DFT results

crystal; symmetry; functional; result
triclinic C22H36N6NiO2S4; P-1; r²SCAN+rVV10; "average Bader volume of N 13.6 Å^3; average Bader volume of H 6.3 Å^3; average Bader volume of Ni 13.3 Å^3; average Bader volume of C 8.5 Å^3; average Bader volume of O 17.6 Å^3; average Bader volume of S 27.1 Å^3"
cubic LaAuSn; F-43m; r2SCAN meta-GGA; "average Bader volume of La 23.2 Å^3; average Bader volume of Au 28.9 Å^3; average Bader volume of Sn 32.4 Å^3"
Nb5Mo4Au; P4/mmm; r2SCAN meta-GGA; "average Bader volume of Nb 15.0 Å^3; average Bader volume of Mo 18.3 Å^3; average Bader volume of Au 21.6 Å^3"
orthorhombic NiRh3Ga4; Fmmm; r2SCAN meta-GGA; "average Bader volume of Ni 12.2 Å^3; average Bader volume of Rh 16.3 Å^3; average Bader volume of Ga 11.2 Å^3"
monoclinic AuCrTe4; P2/m; r²SCAN+rVV10; "average Bader volume of Au 23.9 Å^3; average Bader volume of Cr 12.5 Å^3; average Bader volume of Te 32.4 Å^3"
GeSeBr; C2/m; r²SCAN+rVV10; "average Bader volume of Ge 16.4 Å^3; average Bader volume of Se 35.7 Å^3; average Bader volume of Br 38.5 Å^3"
Sr2Pd4Ga3Si; P-4m2; r2SCAN meta-GGA; "average Bader volume of Sr 18.1 Å^3; average Bader volume of Pd 22.8 Å^3; average Bader volume of Ga 16.8 Å^3; average Bader volume of Si 18.1 Å^3"
ErSnGe; Cmcm; r2SCAN meta-GGA; "average Bader volume of Er 16.9 Å^3; average Bader volume of Sn 27.2 Å^3; average Bader volume of Ge 25.1 Å^3"
orthorhombic SrCuPuS3; Cmcm; r2SCAN meta-GGA; "average Bader volume of Sr 19.1 Å^3; average Bader volume of Cu 13.4 Å^3; average Bader volume of Pu 19.8 Å^3; average Bader volume of S 27.9 Å^3"
orthorhombic Nb2PtZn; Pmmm; r2SCAN meta-GGA; "average Bader volume of Nb 14.7 Å^3; average Bader volume of Pt 20.5 Å^3; average Bader volume of Zn 14.3 Å^3"
tetragonal HfTiSi2O8; I-4m2; r2SCAN meta-GGA; "average Bader volume of Hf 9.2 Å^3; average Bader volume of Ti 7.0 Å^3; average Bader volume of Si 2.8 Å^3; average Bader volume of O 12.7 Å^3"
monoclinic Pd2VTe4; C2/m; r2SCAN meta-GGA; "average Bader volume of Pd 18.6 Å^3; average Bader volume of V 11.6 Å^3; average Bader volume of Te 29.2 Å^3"
triclinic C9H9NO2; P-1; r²SCAN+rVV10; "average Bader volume of C 9.4 Å^3; average Bader volume of H 5.2 Å^3; average Bader volume of O 17.5 Å^3; average Bader volume of N 15.6 Å^3"
triclinic C10H12N2O2S; P-1; r²SCAN+rVV10; "average Bader volume of C 9.5 Å^3; average Bader volume of H 6.0 Å^3; average Bader volume of O 15.4 Å^3; average Bader volume of N 13.9 Å^3; average Bader volume of S 32.1 Å^3"
tetragonal Y2Pt4AuGa3; P-4m2; r2SCAN meta-GGA; "average Bader volume of Y 15.3 Å^3; average Bader volume of Pt 23.2 Å^3; average Bader volume of Au 21.5 Å^3; average Bader volume of Ga 13.8 Å^3"
monoclinic CsK3Cu2As2; Pm; r²SCAN+rVV10; "average Bader volume of Cs 36.4 Å^3; average Bader volume of K 22.7 Å^3; average Bader volume of Cu 22.7 Å^3; average Bader volume of As 40.3 Å^3"
monoclinic CrV2O5; Cc; r²SCAN+U; "average Bader volume of Cr 7.7 Å^3; average Bader volume of V 7.5 Å^3; average Bader volume of O 11.7 Å^3"
Zr2Pt2Cu2InAl; P-4m2; r2SCAN meta-GGA; "average Bader volume of Zr 13.2 Å^3; average Bader volume of Pt 25.1 Å^3; average Bader volume of Cu 15.1 Å^3; average Bader volume of In 17.6 Å^3; average Bader volume of Al 8.3 Å^3"
tetragonal Ba2MgAu4Si3; P-4m2; r2SCAN meta-GGA; "average Bader volume of Ba 24.6 Å^3; average Bader volume of Mg 6.8 Å^3; average Bader volume of Au 27.1 Å^3; average Bader volume of Si 18.2 Å^3"
rhombohedral RaThP2; R-3m; r²SCAN+rVV10; "average Bader volume of Ra 31.9 Å^3; average Bader volume of Th 23.1 Å^3; average Bader volume of P 34.3 Å^3"
triclinic C12H16O4; P-1; r²SCAN+rVV10; "average Bader volume of C 8.4 Å^3; average Bader volume of H 6.2 Å^3; average Bader volume of O 15.4 Å^3"
hexagonal LaZn3Sb3; P6_3/mmc; r²SCAN+rVV10; "average Bader volume of La 23.7 Å^3; average Bader volume of Zn 18.5 Å^3; average Bader volume of Sb 36.5 Å^3"
tetragonal La2Rh3CuSn4; P-4m2; r2SCAN meta-GGA; "average Bader volume of La 22.9 Å^3; average Bader volume of Rh 22.9 Å^3; average Bader volume of Cu 16.7 Å^3; average Bader volume of Sn 21.9 Å^3"
orthorhombic Tl3Al2(PO4)3; Pnma; r2SCAN meta-GGA; "average Bader volume of Tl 28.8 Å^3; average Bader volume of Al 3.3 Å^3; average Bader volume of P 2.7 Å^3; average Bader volume of O 15.3 Å^3"